Computed values

r2SCAN+U gives monoclinic AlV$_{3}$O$_{6}$F$_{2}$ [C2/m] a computed bandgap energy of 1.03 eV.